Simulation summary

Crystal, Symmetry, Functional, Remark, Result
DyIr2Si2(105) surface, I4/mmm, r2SCAN, -, surface energy 1.92 J m-2
antiperovskite Mn3NiN, Pm-3m, r2SCAN, -, B0 137 GPa
CuSbS3, R-3, "an independent-particle absorption spectrum (r²SCAN+rVV10, shifted to HSE06's gap)", -, photovoltaic efficiency limit for an absorber thickness of 30 nm 10.7 %; calculated absorption onset offset E_onset − Eg 0.12 eV; birefringence at a wavelength of 589 nm 0.616; refractive index at 589 nm 3.88
TeSe2, C2, HSE06, -, calculated band gap 0.77 eV
LiY2TlO, P4/mmm, Boltzmann equation in r²SCAN, "without scattering by electrons; metallic, and in good metals electrons carry most of the heat; the lattice part leaves out scattering by electrons, so may be too high", lattice thermal conductivity anisotropy κ_max/κ_min at room temperature (r2SCAN) 1.69; lattice thermal conductivity along the least conductive direction at room temperature (r2SCAN) 4.28 W/m·K; direction-averaged lattice contribution to the thermal conductivity at room temperature from Boltzmann transport theory at the r2SCAN level 6.23 W/m·K
Y3VO6, R-3, Boltzmann equation in r²SCAN+U+rVV10, without scattering by spins, smallest principal value of the lattice thermal conductivity tensor at room temperature from the Boltzmann transport equation with r²SCAN+U 4.98 W/m·K; r2SCAN+U Boltzmann-transport phonon thermal conductivity anisotropy factor (highest/lowest direction) at room temperature 1.08; orientation-averaged phonon thermal conductivity at room temperature from r²SCAN+U Boltzmann transport calculations 5.24 W/m·K; mean phonon thermal conductivity κph at room temperature and 20 nm grain size calculated using r2SCAN with Hubbard U and van der Waals corrections 2.68 W/m·K
Al2Hf5N3, R-3m, "the Boltzmann equation for a metal (on r²SCAN's electron-phonon coupling, with PBEsol's spin-orbit correction)", -, "electron MFP at room temperature (r²SCAN, incl. SOC correction if any) 5.5 nm; r2SCAN electron-phonon resistivity at room temperature, SOC-corrected where applicable 41.04 uOhm cm; ρ(300 K) for 8 nm × 8 nm wire (r2SCAN, SOC-corrected where applicable) 53.9 uOhm cm; Drude relaxation time at room temperature (r2SCAN, with any spin-orbit correction) 11.6 fs; maximum-to-minimum directional resistivity ratio 1.59; minimum eigenvalue of the electron-phonon resistivity tensor ρe-ph at room temperature 35.97 uOhm cm"
LiHfON, I41md, r2SCAN, -, volume per atom 11.0 Å^3/atom
HfGeS, P4/nmm, r²SCAN+rVV10, -, color coordinate difference a* − b* 0.6
K2CuNbS4, Fddd, r²SCAN+rVV10, -, LTC in the direction of easiest heat flow at room temperature from the phonon Boltzmann equation at the r2SCAN level 1.61 W/m·K
Sr3Os2O9, R-3m, r2SCAN, -, magnetic moment per atom 0.00 μB/atom
CuCdF4, I4/mcm, r²SCAN+U, -, magnetic moment per atom 0.00 μB/atom
Ce4ZrO10, R-3m, HSE06, -, calculated band gap 3.36 eV
Tc2Si, I4/mmm, isotropic Eliashberg theory in r²SCAN, -, Tc (isotropic Migdal–Eliashberg) 1.0 K
Ag2CdSnTe2Se2, P1, r²SCAN+rVV10, -, magnetic moment per atom 0.00 μB/atom
MgHgSi2P4, I-4, r²SCANh, -, calculated minimum direct band gap 2.29 eV; calculated band-gap energy (incl. SOC) 2.26 eV; D_calc 4.03 g/cm^3; ΔE vs. competing phases -5 meV atom⁻¹